Within MACE-MPA-0 (machine-learned potential), Sr2RhGa (R3m) is found to have a bulk elastic modulus of 24 GPa.
YRuIrSi2 (I-4m2) was studied in hybrid DFT (HSE06), where its bulk elastic modulus equals 178 GPa.
ZnSn2Bi (R3m) was studied in PET-MAD-S 1.6 (machine-learned potential), where its bulk elastic modulus equals 50 GPa.
Within MACE-MPA-0 (machine-learned potential), Hf4Ir3Cu (I4/mmm) is found to have a bulk elastic modulus of 161 GPa.
Within rVV10, Hf2Pt3S7Se3 (Cm, monoclinic) is found to have a bulk elastic modulus of 39 GPa.
Within PET-OMat-S (machine-learned potential), CoPS (P2_1/c, monoclinic) is found to have a bulk elastic modulus of 143 GPa.
LiCa4Sc3 (Cmmm) was studied in DFT-PBEsol, where its bulk elastic modulus equals 26 GPa.
F4La2S2Sr (I4/mmm, tetragonal) was studied in DFT-PBEsol, where its bulk elastic modulus equals 93 GPa.